Task: estimate the LDA (VWN) result for Ni7V [P-6m2, No. 187].
Answer: DOS within ~0.2 eV of EF 1.519 states/eV per atom